With PBEsol on HSE06 geometries, we obtain for a substitutional iridium impurity at the zinc site in ZnO (charge 0, spin 3/2, about C3v symmetry, nucleus: Ir with 4 O at 2.13 to 2.15 Å, part of the defect and with the most spin) (remark: transition-metal guests' couplings missed their lab check; the orbital term is left out, and may be large; the isotropic part lacks core polarization) an anisotropic ¹⁹³Ir hyperfine constant b (A∥ = a + 2b) of 0.79 MHz.

With HSE, we obtain for a substitutional iridium impurity at the silicon site in alpha-quartz SiO2 (P3_221, trigonal) (charge -1, spin 1, about C2 symmetry, nucleus: Ir with 4 O at 1.94 to 1.95 Å, part of the defect and with the most spin) (remark: transition-metal guests' couplings missed their lab check; the orbital term is left out, and may be large; the isotropic part lacks core polarization; in a test radical the isotropic part was over 25% off the all-electron value) an anisotropic ¹⁹³Ir hyperfine constant b (A∥ = a + 2b) of 7.33 MHz.

Calculations on a substitutional iridium impurity at the silicon site in beta-Si3N4 (P6_3/m, hexagonal) (charge -1, spin 1, about Cs symmetry, nucleus: Ir with 5 N at 1.94 to 2.51 Å, part of the defect and with the most spin) with PBEsol on HSE06 geometries (remark: transition-metal guests' couplings missed their lab check; the ground state is unsure; the orbital term is left out, and may be large; the isotropic part lacks core polarization) yield an anisotropic ¹⁹³Ir hyperfine constant b (A∥ = a + 2b) of -20.6 MHz.